Compound, Space group, Theory, Remark, Result
tetragonal ordered Mg0.25Cd0.25Hg0.5Te, "P-42m, tetragonal", DFT-PBEsol, doubtful: the gap is so narrow that the bands may be inverted, mh* (harmonic average over directions) 0.082 mₑ
monoclinic ordered In0.6Ga0.4P0.8Sb0.2, "Cm, monoclinic", DFT-PBEsol, -, mh* (harmonic average over directions) 0.094 mₑ; frequency of the highest optical mode at Γ in the computed cell 353.0 cm-1; alloy formation enthalpy from the Cm parent compounds In5P4Sb and Ga5P4Sb 2.671 meV atom⁻¹
tetragonal Ba2LuAgO4, "P4/mmm, tetragonal", DFT-PBEsol, -, mh* (harmonic average over directions) 0.812 mₑ; isotropic shear modulus μ (Hill approximation) 23.85 GPa; polycrystalline Young's modulus (Hill) 65.45 GPa; elastic stiffness constant C11 180.4 GPa; elastic stiffness constant C12 33.46 GPa
cubic LiZrIrSn, "F-43m, cubic", mBEEF, -, mh* (harmonic average over directions) 0.640 mₑ
monoclinic BiAlS3, "P2_1/m, monoclinic", DFT (r2SCAN), -, mh* (harmonic average over directions) 0.511 mₑ
tetragonal ordered Cs0.5Rb1.5S, "P-4m2, tetragonal", DFT (r2SCAN), -, mh* (harmonic average over directions) 2.365 mₑ
orthorhombic ScWN3, "Pmc2_1, orthorhombic", rev-vdW-DF2, -, mh* (harmonic average over directions) 0.957 mₑ
monoclinic Sr2SbSnAs, "P2_1/m, monoclinic", rMS-RPBEl, -, mh* (harmonic average over directions) 1.474 mₑ
CdZn3Se2Te2, R3m, r²SCAN+rVV10, -, mh* (harmonic average over directions) 0.272 mₑ
Cd4SrO5, I4/m, DFT-PBEsol, -, mh* (harmonic average over directions) 1.192 mₑ; isotropic shear modulus μ (Hill approximation) 52.36 GPa; polycrystalline Young's modulus (Hill) 138.3 GPa; elastic stiffness constant C11 208.9 GPa; elastic stiffness constant C12 102.9 GPa
triclinic SnC2N2O2, "P-1, triclinic", rVV10, -, mh* (harmonic average over directions) 1.216 mₑ; isotropic shear modulus μ (Hill approximation) 11.99 GPa; polycrystalline Young's modulus (Hill) 30.27 GPa; ν_VRH 0.263
monoclinic Cu2CrAlO4, "C2/m, monoclinic", DFT-PBEsol, doubtful, mh* (harmonic average over directions) 2.972 mₑ
cubic Ba2HfMnO6, "Fm-3m, cubic", DFT (r2SCAN), not the ground state; doubtful, mh* (harmonic average over directions) 1.230 mₑ
monoclinic ordered RbLiCdSe1.5S0.5, "C2, monoclinic", DFT-PBEsol, -, mh* (harmonic average over directions) 0.516 mₑ; isotropic shear modulus μ (Hill approximation) 13.02 GPa; polycrystalline Young's modulus (Hill) 33.27 GPa; frequency of the highest optical mode at Γ in the computed cell 344.6 cm-1; alloy formation enthalpy from the I-4m2 parent compounds RbLiCdS2 and RbLiCdSe2 2.401 meV atom⁻¹; ν_VRH 0.277
monoclinic HgN2, "C2/m, monoclinic", DFT-PBEsol, -, mh* (harmonic average over directions) 0.491 mₑ
tetragonal Sr4PbS5, "I4/mmm, tetragonal", SOGGA11, -, mh* (harmonic average over directions) 0.256 mₑ
trigonal CaAl2Ge2O8, "P-3, trigonal", SCAN+rVV10, doubtful, mh* (harmonic average over directions) 5.060 mₑ
MgBeZn4Se6, P3m1, LAK, -, mh* (harmonic average over directions) 0.451 mₑ
K3TlBr4, Pm-3m, DFT (LDA), -, mh* (harmonic average over directions) 0.284 mₑ; alloy formation enthalpy from the Fm-3m parent compounds KBr and TlBr -5.481 meV atom⁻¹
cubic Cs6OTe2, "Fm-3m, cubic", TASK, -, mh* (harmonic average over directions) 0.924 mₑ
rhombohedral ordered Sn0.5Ge0.5Se0.25Te0.75, "R3m, rhombohedral", rVV10, -, mh* (harmonic average over directions) 0.245 mₑ
orthorhombic ordered Ga0.8Al0.2Sb, "Imm2, orthorhombic", DFT (r2SCAN), -, mh* (harmonic average over directions) 0.090 mₑ
trigonal BaMgAg2V2O8, "P-3, trigonal", AM05, -, mh* (harmonic average over directions) 2.152 mₑ
trigonal KFeO6Cl, "P312, trigonal", r²SCAN+rVV10, doubtful, mh* (harmonic average over directions) 2.053 mₑ
Sr2AlNbO6, P4/mmm, DFT (r2SCAN), doubtful, mh* (harmonic average over directions) 1.265 mₑ
Cu2CdSiSTeSe2, Cm, DFT (r2SCAN), -, mh* (harmonic average over directions) 0.321 mₑ; frequency of the highest optical mode at Γ in the computed cell 454.4 cm-1; alloy formation enthalpy from the Cm parent compounds Cu2CdSiSTe3 and Cu2CdSiSSe3 6.716 meV atom⁻¹
tetragonal NaLiTe, "P4/nmm, tetragonal", DFT-PBEsol, doubtful, mh* (harmonic average over directions) 0.457 mₑ
monoclinic ScBiS3, "P2_1/m, monoclinic", WC, -, mh* (harmonic average over directions) 0.618 mₑ
rhombohedral RbTlO2, "R-3m, rhombohedral", LAK, doubtful, mh* (harmonic average over directions) 1.292 mₑ
monoclinic Sr2ZrSnO6, "C2/m, monoclinic", r²SCAN+D3(BJ)-ATM, doubtful, mh* (harmonic average over directions) 2.082 mₑ
As2S2Se, R-3m, rVV10, -, mh* (harmonic average over directions) 0.450 mₑ; isotropic shear modulus μ (Hill approximation) 26.41 GPa; polycrystalline Young's modulus (Hill) 65.78 GPa; elastic stiffness constant C11 108.6 GPa; elastic stiffness constant C12 33.66 GPa
trigonal ordered BeCd0.5Zn0.5S2, "P3m1, trigonal", r²SCAN+D3(BJ)-ATM, -, mh* (harmonic average over directions) 0.650 mₑ